DFT results

Q: What does HSE06+D3(BJ) give for neutral V_C in AgCNO (space group P21/m) (32-atom cell) (remark: doubtful)?
A: The calculated widest gap near the Fermi level is 1.943 eV.

Task: estimate the HSE06 hybrid DFT result for neutral S_Sb (3-fold site) in a sheet of AsS2Sb2 (30-atom cell).
Answer: calculated widest gap near the Fermi level 1.669 eV and calculated gap between filled and empty levels 0.000 eV

Q: What does HISS give for Fe2MnNi(11-20) (space group R-3m) (6.1 Å film)?
A: The density of states within about 0.2 eV of the Fermi level is 0.221 states/eV per atom, the spin polarisation near the Fermi level is 12.26 % and the largest spin moment on one atom is 4.137 μB.

Task: estimate the r2SCAN meta-GGA result for Mg4SSe3 (space group Pm-3m) (remark: doubtful: it includes the strain energy of another functional's geometry).
Answer: energy of mixing from MgSe and MgS in the Fm-3m structure 15.71 meV/atom

Q: What does HSE06 hybrid DFT give for Co4NiCu (space group R3) (remark: doubtful: the cell isn't fully relaxed)?
A: The density of states within about 0.4 eV of the Fermi level is 0.294 states/eV per atom, the spin polarisation near the Fermi level is -16.54 % and the largest spin moment on one atom is 2.179 μB.

Task: estimate the r2SCAN meta-GGA result for the (110) surface of WPd8 (space group I4/mmm) (5.8 Å film).
Answer: surface energy 1.56 J/m²

Q: What does HSE06 hybrid DFT give for Au2GaLa2(100) (space group P4/mbm) (3.9 Å film) (remark: doubtful: it includes the strain energy of another functional's geometry)?
A: The surface energy is 1.01 J/m².

Task: estimate the MACE-MPA-0 (machine-learned potential) result for AlMn3V2(110) (space group P4/mmm) (8.1 Å film).
Answer: surface energy 2.32 J/m²

Task: estimate the HSE06 hybrid DFT result for La_Sr in NNi2Si2Sr (space group I4/mmm) (1 in 5).
Answer: density of states within about 0.4 eV of the Fermi level 0.256 states/eV per atom

Q: What does DFT (PBEsol) give for Cl6Mn2Pb(11-20) (space group P-31m) (9.7 Å film)?
A: The ionization potential is 5.77 eV.

Q: What does optB86b-vdW give for AlFe2Si(110) (space group P4/mmm) (15.7 Å film) (remark: doubtful: it includes the strain energy of another functional's geometry)?
A: The surface energy is 2.53 J/m².

Q: What does DFT-LDA give for PtRhSr6 (space group P-31c)?
A: The density of states within about 0.4 eV of the Fermi level is 0.626 states/eV per atom.

Q: What does HISS give for neutral V_Te (site 2 of 3) in Ge5Te6 (space group C2/m) (33-atom cell)?
A: The density of states within about 0.4 eV of the Fermi level is 0.198 states/eV per atom.

Task: estimate the r2SCAN meta-GGA result for MgSnZr2(100) (space group I4/mmm) (6.5 Å film).
Answer: work function 3.76 eV

Task: estimate the r2SCAN meta-GGA result for Co3Cu4Ni (space group Fmm2).
Answer: net magnetic moment 0.77 μB per atom

Task: estimate the HSE06 hybrid DFT result for a (11-20) film of Mg2LaZn2Sn2 (about 9 Å thick (on the ordered crystal's own axes), with Cd for the outermost Mg) (remark: doubtful: the cells may differ in a second way, such as a distortion that only some of them made, so their differences needn't come from the stated change).
Answer: density of states within about 0.2 eV of the Fermi level 0.267 states/eV per atom

Q: What does SCAN+rVV10 give for neutral B_i in HfSi4TiZr4 (space group P4/m) (30-atom cell)?
A: The density of states within about 0.4 eV of the Fermi level is 0.635 states/eV per atom.

Q: What does r2SCAN+rVV10 give for C5Ti3V2(010) (space group C2/m) (4.2 Å film)?
A: The surface energy is 2.05 J/m².

Q: What does TASK give for TiW(010) (space group Cmme) (4.5 Å film)?
A: The work function is 4.42 eV.

Q: What does HSE06 hybrid DFT give for neutral Ga_Pt (4-fold site) in Ca2CuGa4Pt3 (space group P-4m2) (30-atom cell, from the pure elements) (remark: doubtful: it includes the strain energy of another functional's geometry)?
A: The formation energy is 1.18 eV.

Task: estimate the r2SCAN+D3(BJ) result for neutral V_Li in lithium bromide (LiBr) (space group F-43m) (54-atom cell).
Answer: net spin moment of the cell 1 μB and largest spin moment on one atom 0.149 μB

Q: What does DFT (PBEsol) give for CoSn4(101) (space group P4/nbm) (8.3 Å film)?
A: The work function is 4.33 eV.

Q: What does PET-MAD-S 1.6 (machine-learned potential) give for AuCuPt2 (space group P63/mmc)?
A: The formation energy is -0.07 eV per atom.

Task: estimate the DFT (PBEsol) result for MnPtTe4 (space group P2/m).
Answer: net magnetic moment 0.39 μB per atom

Q: What does HSE06 hybrid DFT give for Bi_V (site 2 of 3) in O8SnV3 (space group P2) (1 in 6) (remark: doubtful: it includes the strain energy of another functional's geometry)?
A: The substitution energy is 5.02 eV.

Q: What does vdW-DF-cx give for Sb_Ge in GeSi2Sn2 (space group C2/m) (1 in 6) (remark: doubtful: it includes the strain energy of another functional's geometry)?
A: The substitution energy is 0.78 eV.

Task: estimate the HSE06 hybrid DFT result for the (10-11) surface of lanthanum yttrium oxide (LaYO3) (space group P6/mmm) (8.1 Å film).
Answer: electron affinity 1.09 eV

Task: estimate the HSE06 hybrid DFT result for Ag2AuSn(100) (space group I-4m2) (8.6 Å film).
Answer: density of states within about 0.2 eV of the Fermi level 0.310 states/eV per atom

Q: What does N12 give for the (100) surface of Cs2IrCl4Br2 (space group I4/mmm) (7.4 Å film)?
A: The calculated band gap is 0.00 eV.

Q: What does GFN1-xTB (tight binding) give for Pd8Au (space group C2/m)?
A: The volume is 16.2 Å³ per atom.

Q: What does HSE06 hybrid DFT give for Ni_Ge (6-fold site) in orthorhombic CaGe2O5 (1 in 8)?
A: The lattice constant a is 7.326 Å, the lattice constant b is 8.265 Å, the lattice constant c is 5.692 Å, the mean distance from the doped site to its 6 nearest neighbours is 1.875 Å and the change in volume per atom is -0.779 %.

Task: estimate the DFT (PBEsol) result for Ge2La2Ni3PtSi2 (space group I212121).
Answer: density of states within about 0.4 eV of the Fermi level 0.585 states/eV per atom and energy of mixing from La2Ni3PtGe4 and La2Ni3PtSi4 in the P-4m2 structure 3.139 meV/atom